Task: estimate the r2SCAN result for Mn₃FeCo₄ (#123).
Answer: DOS at the Fermi level 0.64 per eV per atom

Q: What does r2SCAN+rVV10 give for C₁₆H₂₀Cl₂N₄O₄ (#5)?
A: The electron DOS effective mass is 4.8 m_e, the conduction band effective density of states N_c at room temperature is 2.6e+20 per cm³, the spacing of the two lowest CBs is 0.41 eV, the m_h* is 6.2 m_e, the density-of-states mass m_d* for holes is 7.8 m_e and the N_V (300 K) is 5.4e+20 per cm³.

Task: estimate the r2SCAN + SOC result for Li2InBr3 (P-4m2).
Answer: valence-band spin splitting Δ_v 37 meV and conduction-electron spin splitting 0.00 meV

Q: What does r2SCAN give for ScTiP (#62)?
A: The nearest-neighbour Ti–P distance is 2.54 Å and the nearest-neighbour Sc–P distance is 2.73 Å.